Crystal & Space group & Case & Method & Remark & Result \\
\hline
MgRh3V2 & #123 & - & GGA-PBEsol & - & electronic density of states near the Fermi level (within about 0.2 eV) 1.120 states/eV per atom \\
LaNiO4Sr & #107 & - & HISS & - & maximum local spin moment 1.263 Bohr magnetons \\
(100)-oriented Mg2Ru2Sn surface & #127 & d_slab = 6.6 Å & GGA-PBEsol & - & electronic density of states near the Fermi level (within about 0.2 eV) 1.026 states/eV per atom \\
Mo3S5Te & - & nanosheet & r2SCAN+D3(BJ) & doubtful & electron affinity χ 3.80 eV \\